Computed values

PBE0-D3(BJ)//ωB97X-D3(BJ) predicts that the gas-phase dissociative ionization e⁻ + InMe(NH3) → InMe + NH3⁺ + 2 e⁻ (remark: not checked against measurements) has a thermochemical threshold energy at 0 K of 10.35 eV.